DFT results

## ordered Ga0.5Al0.5Sb in P-4m2, no. 115, platinum-on-gallium substitution (PtGa), chemically ordered alloy
DD-RSH-CAM results
r_min(Pt–Sb), charge state q = +1: 2.55 Å
off-centre displacement of the Pt atom at charge +1: 0.17 Å
r_min(Pt–Sb), charge state q = 0: 2.57 Å
off-centre displacement of the Pt atom at charge 0: 0.12 Å
r_min(Pt–Sb), charge state q = -1: 2.56 Å
off-centre displacement of the Pt atom at charge -1: 0.06 Å